DFT results

At the ωB97X-D3(BJ) level, gaseous Fe(CO)3(PF3)⁺ (doublet, cation of: tricarbonyl(trifluorophosphine)iron) (remark: a ground state's spin is unsure) shows a Hirshfeld atomic charge of Fe of 0.13 e, a net Hirshfeld charge of each carbonyl (CO) ligand of 0.17 e, a Hirshfeld charge q(PF₃) of 0.34 e, a net Hirshfeld spin population at the Fe site of 1.07, a net spin population on each carbon monoxide ligand by Hirshfeld partitioning of -0.02 and a Hirshfeld spin population on the phosphorus trifluoride ligand of -0.01.